Computed values

* CdZn3Se2Te2 (11-20) [P3m1], 6.3 Å film: HISS calculated band gap 3.09 eV
* Mg3Ga (311) [Pm-3m], 11.7 Å film: HISS (remark: doubtful: it includes the strain energy of another functional's geometry) surface energy 0.75 J/m2
* CdHgZnSe3 (010) [Cm], 4.2 Å film: DFT (LDA) calculated band gap 1.94 eV
* Zr3CoAl3Sn2 (10-10) [P-62m], 18.1 Å film: r2SCAN+rVV10 calculated band gap 0.00 eV
* Sr2Au3Ga [Pmm2], neutral Au vacancy (next to 3 Au), 24-atom cell, from the pure elements: r2SCAN+SOC (remark: doubtful: it includes the strain energy of another functional's geometry) defect formation energy 1.19 eV
* GaAlB2P4 (010) [Cm], 5.2 Å film: PET-OMat-S (machine-learned potential) surface energy 0.94 J/m2
* PtSi3As2 [P1], Ga substitutional on Si (Ga(Si)) (site 1 of 6), 1 in 18: DFT-HSE06 (remark: doubtful: it includes the strain energy of another functional's geometry) substitution energy 0.54 eV
* double perovskite Sr2GdNbO6, Y substitutional on Sr (Y(Sr)), 25% Y: MS0 largest spin moment on one atom 6.795 μB